Simulation summary

Crystal  Space group  System  Method  Result
Au5Pd4  Immm  (010) slab, 8.5 Å film  mTASK  average DOS within approximately ±0.2 eV of the Fermi level 0.715 states/eV per atom
HfSe2Te2Ti  P3m1  P_Te defect (site 2 of 4), 1 in 12  r²SCAN+D3(BJ)-ATM  average DOS within approximately ±0.4 eV of the Fermi level 0.286 states/eV per atom
Ti2IrRh9  P4/mmm  neutral Ir vacancy, 48-atom cell  r2SCAN meta-GGA  average DOS within approximately ±0.4 eV of the Fermi level 0.871 states/eV per atom
Mo3S5Se5Ta2  P1  Cr_Mo defect (next to 4 S and 2 Se), 1 in 6  r²SCAN+rVV10  unit-cell parameter a 3.303 Å; lattice parameter b 6.549 Å; c 14.37 Å; average distance from the dopant site to its 6 nearest neighbors 2.375 Å; relative change in volume per atom -0.796 %
Al8RhY2  P4/mmm  Zn_Al defect (site 3 of 3), 3.12% Zn  r2SCAN meta-GGA  unit-cell parameter a 4.257 Å; c 11.17 Å; average distance from the dopant site to its 11 nearest neighbors 2.869 Å; relative change in volume per atom -0.160 %
Br6Cu2Mo  R-3  two-dimensional structure, 2 layers  r²SCAN+rVV10  magnetic moment per atom 0.22 μB/atom
selenium monosulfide (SeS)  P212121  N_S defect (site 2 of 2), 1 in 16  r²SCAN+D3(BJ)  total magnetic moment per cell 1 μ_B; maximum local spin moment 0.319 μ_B
Pd5V  Cmmm  (100) slab, 5.8 Å film  r2SCAN meta-GGA  work function 4.78 eV